## dissociation of BrF5⁻ into BrF4⁻ and F in the gas phase
ωB97M-V//ωB97X-D3(BJ) results
remark: not checked against measurements
energy of dissociation at 0 K: 0.82 eV

## the gas-phase abstraction InCl3 + SiH3 → InCl2 + SiH3Cl
ωB97M-V//ωB97X-D3(BJ) results
remark: this method missed its lab check on activation energies
doublet TS enthalpy relative to isolated reactants (T = 298 K): -31.1 kJ mol⁻¹

## LaF3(0001) slab, reaction La(OCH3)* + F* + CH3OH(g) → La(OCH3)2* + HF(g) at a top La atom (originally bonded to 9 F), 1.33 nm² cell
rev-vdW-DF2//r²SCAN+rVV10 results
remark: not checked against measurements
ligand uptake energy (negative = exothermic): 0.48 eV

## the gas-phase dissociative electron attachment e⁻ + FeH2(CO)4 → FeH(CO)4 + H⁻
r²SCAN-D4//ωB97X-D3(BJ) results
remark: not checked against measurements
thermochemical onset at 0 K: 2.08 eV